crystal; case; theory; remark; barrier to migrate 10 Å from its lowest site [eV]
Sn atom inserted into amorphous Ta3N5; q = +4 e, averaged over the simulation cells; r2SCAN+rVV10 on r2SCAN geometries; "not checked against measurements; a learned potential made the glass"; 5.32
Mo atom inserted into amorphous TiO2; q = +6 e, averaged over the simulation cells; r2SCAN+rVV10 on r2SCAN geometries; "not checked against measurements; a learned potential made the glass; a saddle is unconfirmed; a lower path may be missing"; 4.20